Computed values

Formula	Space group	Theory	Mixing energy relative to ZnHgSSe and ZnHgSTe in the P3m1 structure [meV atom⁻¹]
Hg4 S4 Se3 Te1 Zn4	P3m1	PBE	1.434